First-principles data

r2SCAN meta-GGA gives zinc-blende BeSe (+1.6% (110) biaxial strain, out-of-plane dimension fixed) an energy relative to the unstrained cell of 5.248 meV/atom and a mean in-plane stress, positive in tension of 3.030 GPa.
DFT (PBEsol) predicts that Ta2V2GeSi [P4mm] has a lowest optical phonon at the zone centre (negative if imaginary) of 95.00 cm⁻¹.